monoclinic HfO2 in P21/c, monoclinic, complex formed by Ba substituting for Hf and a vacant O site, charge -3, spin 1/2, on the O site with 3 Hf at a mean 2.08 Å, about C1 symmetry / DD-PBE0 on HSE06 geometries / total spin population on the Ba atoms: 0.02 electrons / total spin population on the Hf atoms: 0.64 electrons / total spin population on the O atoms: 0.34 electrons